Calculated properties

Calculations on monoclinic ordered Zn0.5Cd0.5Se0.25S0.5Te0.25 (No. 8) with r²SCAN+D3(BJ)-ATM yield an alloy formation enthalpy from the Cm parent compounds Zn4SeS2Te and Cd4SeS2Te of 3.273 meV per atom.